Computed values

We ran HSE06 on r²SCAN geometries on an O atom (bonded to 3 In and 1 Zn; 3.83 Å from the defect) at an O vacancy (charge +2; the missing O was bonded to 2 In and 1 Zn; nearest metals Zn at 2.0 Å, In at 2.4 Å, In at 2.5 Å, In at 3.4 Å and In at 3.5 Å) in amorphous In-Ga-Zn oxide (In:Ga:Zn = 5:1:3) (remark: such values missed their lab check; a learned potential made the glass) and found that its ¹⁷O quadrupole coupling C_Q (eQV_zz/h) is -1.68 MHz. When initially bare MgO(100), after adsorbing 11.4 HBr per nm² (1.41 nm² cell) is calculated with r²SCAN+rVV10 (remark: a rebuilt layer, which a real surface needn't reach; from a provisional projection), the ⟨ICOHP⟩ of intact Mg–O back bonds before modification (lifted surface Mg bearing 3 added Br) is -1.41 eV and the mean ICOHP per surviving Mg–O back bond on the modified surface (lifted surface Mg bonded to 3 of the added Br atoms) is -1.15 eV. We ran HSE06 on Au diffusing interstitially in monoclinic HfO2 (path: the lowest for long-range travel, charge +3) (remark: not checked against measurements) and found that its migration energy is 4.07 eV. We ran harmonic transition-state theory on r²SCAN+rVV10//rev-vdW-DF2 on NH* dissociation into H* + N* over Si-terminated PtSi(011) (axis order b < a < c) (remark: the same calculation in rev-vdW-DF2 missed its lab check on barriers; the surface itself rearranges) and found that its decadic logarithm of the forward rate coefficient in s⁻¹ at 200 °C is -7.0, its decadic logarithm of the forward rate coefficient in s⁻¹ at 300 °C is -3.5, its decadic logarithm of the forward rate coefficient in s⁻¹ at 400 °C is -1.1 and its log10 of the reverse rate constant in s⁻¹ at 300 °C, per site at unit coverages is 0.8. We ran r²SCAN+rVV10 on Rh6 cluster on Ir(111) (most stable isomer lying flat on the surface) and found that its minimum intra-cluster Rh-Rh bond length is 2.61 Å, its d_min(Ir_surf) is 2.56 Å, its Bader net charge on the supported cluster (positive = electron-deficient) is 0.21 e, its cluster-projected net spin moment, Hirshfeld scheme is 5.3 μB and its E_adh (vs. isolated cluster at its as-adsorbed geometry, positive if bound) is 17.55 eV. We ran PBEsol (partly with r²SCAN force constants) + T-matrix and Boltzmann transport on As replacing C (AsC) in 4H-SiC (4H structure, h site of the C sublattice, defect charge +1, 1 × 10^20 defects per cm³, scattering by free carriers omitted, mean over directions) (remark: the same calculation in r2SCAN missed its lab check on dopants that give free carriers; the defect's scattering is probably a little low) and found that its κ_lat at 300 K with boundary scattering (L = 20 nm) is 24.3 W/m·K, its κ_lat at 300 K with boundary scattering (L = 100 nm) is 50.7 W/m·K and its κ_lat at 300 K with boundary scattering (L = 1000 nm) is 87.0 W/m·K. When the Si adatom on PdSi(100) (MnP prototype, Si-terminated) (bulk-terminated surface) is calculated with PBEsol + transition-state theory with r²SCAN vibrations (remark: the same calculation in r2SCAN missed its lab check on pure metals' adatoms; a lower path may exist; another, rearranged cut of this plane is lower; this ideal face wouldn't be stable in equilibrium), the log10 of the in-plane defect diffusivity perpendicular to [010] in cm²/s at 300 °C is -6.8. We ran RPBE on B1 N1 (F-43m, cubic) (stretched along [110], otherwise unconstrained) (remark: the same calculation in r2SCAN missed its lab check; in r2SCAN an instability sets in before the peak) and found that its ideal tensile strength σ_ideal at the first Cauchy stress maximum is 80.1 GPa. When a single gas-phase pair of neutral Bi atoms (different orbitals for different spins, lowest state found) is calculated with scalar-relativistic r²SCAN, the ⟨S²⟩ value at R = 1.6 Å is 0.00, the ⟨S²⟩ value at R = 1.8 Å is 0.00, the ⟨S²⟩ value at R = 2 Å is 0.00, the ⟨S²⟩ value at R = 2.2 Å is 0.00, the ⟨S²⟩ value at R = 2.4 Å is 0.00 and the ⟨S²⟩ value at R = 2.6 Å is 0.24. We ran r2SCAN on amorphous indium gallium zinc oxide (In:Ga:Zn = 1:3:6 in atomic ratio) with interstitial chlorine (charge -1, as a chloride ion, with Cl bonded to Ga at 2.49 Å, Zn at 2.53 Å, Zn at 2.70 Å) (remark: a learned potential made the glass) and found that its maximum harmonic wavenumber ν̃_max of the defect atoms, host held fixed is 248 1/cm and its QTAIM charge of that Cl atom is -0.69 e. We ran HSE06 on r²SCAN geometries on an O atom (bonded to 2 Ga and 2 Zn; 2.42 Å from the defect) at interstitial H (charge +1; as a hydroxyl; nearest metals Ga at 2.4 Å, In at 2.4 Å, Zn at 2.5 Å, Ga at 2.6 Å and Ga at 2.9 Å) in amorphous multicomponent oxide with In, Ga and Zn cations in a mole ratio of 2:3:1 (remark: such values missed their lab check; a learned potential made the glass) and found that its ¹⁷O quadrupole coupling C_Q (eQV_zz/h) is -2.83 MHz. We ran ωB97M-V with measured sublimation enthalpies on the reaction Ru(C6H6)(tmm)(g) + 8 N2O(g) → Ru(s) + C6H6(g) + 4 CO2(g) + 3 H2(g) + 8 N2(g) (tmm: trimethylenemethane) (remark: this method missed its lab check) and found that its Δ_rH(298 K) is -25.99 eV. We ran HSE06 ΔSCF on r²SCAN+rVV10 geometries on a surface O atom (bonded to H and Si, and to In of the adsorbate; donating an H bond to Cl; 0.1 Å above the adsorbate-free surface's top heavy atom) beside the adsorbed product of the step In-O-H* + HfCl4 → In-O-HfCl3* + HCl (earlier: InMe3 binds at O-H and loses Me as CH4, then H2O replaces the grafted group's Me with OH, releasing CH4 (twice)) on (101) face of alpha-cristobalite SiO2 carrying 4.9 hydroxyls per square nanometre as single silanols (at a coverage of 0.61/nm²) (remark: its lab check passed, but had no case like this; the product may have lower forms) and found that its oxygen 1s ionisation energy referred to the adsorbate-free surface's vacuum level after calibration against a single measured line is 539.34 eV and its ΔBE(O 1s) vs. the substrate peak is 1.39 eV. When the activated complex through which MoO2Br2 and SiH(CH3)3 exchange ligands in the gas phase to form MoH(O)2Br and SiBr(CH3)3 (singlet reaction channel) is calculated with ωB97X-D3(BJ), the imag. freq. (abs. value) is 161 1/cm, the r(Mo–Si) for the extra bond linking the two reactants is 3.25 Å, the MBO of the extra Mo–Si bond between the two reactants is 0.16 and the sum of Hirshfeld atomic charges Σq over the fragment from reactant 1 is -0.16 e. We ran HSE06 on regular Al-O bonding site near the all-amorphous interface of Al2O3 on InGaZn4O7 (1.3 Å into the amorphous Al2O3 from interface 2, total charge 0, reaction: Al-O + H2 → Al-H + H-O) (remark: one path at one site in one model; not checked against measurements) and found that its E_IS − E(site⁰) − E(H2, gas) is 0.59 eV and its E_FS − E(site⁰) − E(H2, gas) is 2.49 eV. When Li and Ga co-doped wurtzite ZnO (4.17% and 4.17% of cation sites, respectively) (fully relaxed, single Zn44Li2Ga2O48 SQS, single domain) is calculated with HSE06 (remark: not checked against measurements), the piezoelectric stress coefficient e33 is 1.15 C/m², the piezoelectric stress coefficient e31 is -0.56 C/m², the piezoelectric stress coefficient e15 is -0.42 C/m² and the thin-film piezoelectric stress constant e31,f (clamped) is -1.10 C/m². We ran r2SCAN on S at the coherent Ir(111)/Ru(0001) interface (substituted for Ir at a distance of 3.7 Å from the interface, solute areal density 1/(0.77 nm²), lattice-matched with 1:1 surface cells at a relative rotation of 0°, Ru lattice strained 0.5% and 0.5%) (remark: not checked against measurements; an idealized interface, with no sites tried inside the Ru) and found that its segregation energy relative to a substitutional site in bulk Ir (negative = favorable segregation) is -0.03 eV. When gaseous OsC4O4 in the saturated vapor over solid Os3(CO)12 (molecular crystal, space group P21/c, 4 formula units per primitive cell) is calculated with PBE0-D4//rev-vdW-DF2 (remark: the same calculation in rev-vdW-DF2 missed its lab check on differences between like compounds; melting and decomposition are ignored; this method overstates metal-organics' vapor pressures, on average over tenfold), the mole fraction in the saturated vapor at a total pressure of 1 Torr is 1.2e-14. We ran rev-vdW-DF2 on NH3* + Br* → NH2* + HBr* on the Mo/N-terminated β-Mo2N(001) surface (remark: not checked against measurements; the program warned about an electronic state) and found that its reaction energy with each species adsorbed separately is 1.96 eV. When the dissociative (e,2e) reaction of gas-phase IrO2Br2 leading to neutral IrOBr2 and the O⁺ ion is calculated with CCSD(T)//ωB97X-D3(BJ) (remark: not checked against measurements; some of this molecule's thresholds have a large triples correction), the E_th (thermochemical, 0 K) is 16.79 eV. We ran r2SCAN on interstitial C at the coincidence interface of tetragonal WSi2(110) with N-terminated TiN(111) (most stable interstitial site, one solute atom per 0.71 nm², matched at 4:9 surface cells, rotated by 0.2°, TiN strained by 1.2% and 0.4%) (remark: not checked against measurements; an idealized interface, with no sites tried inside the TiN) and found that its E_seg relative to a bulk WSi2 interstitial site (negative = bound) is -4.00 eV. We ran ωB97M-V//ωB97X-D3(BJ) on the gas-phase dissociative ionization e⁻ + NHiPr → MeCH=NH⁺ + CH3 + 2 e⁻ (parent molecule: isopropylaminyl radical) (remark: not checked against measurements) and found that its E_th (thermochemical, 0 K) is 10.09 eV. When gaseous GaMe(dmae)⁻ (singlet, anion of: (2-dimethylaminoethoxo)(methyl)gallium) is calculated with ωB97X-D3(BJ), the distance from the gallium centre to a ligand carbon atom is 2.116 Å, the Ga-O internuclear distance is 1.975 Å, the Ga-N internuclear distance is 2.685 Å, the C-Ga-N bond angle is 89 degrees, the C-Ga-O bond angle is 98 degrees and the N-Ga-O bond angle is 75 degrees. When Rh interstitial in a-Ni50Ta50 (inserted into the largest voids, then relaxed, average over sites) is calculated with PBEsol on r²SCAN geometries (remark: not checked against measurements; a learned potential made the glass; other atoms move most in some hops), the formation energy of the saddle-point configuration of the lowest-barrier hop, with μ_Rh = E(bulk Rh) is 1.24 eV.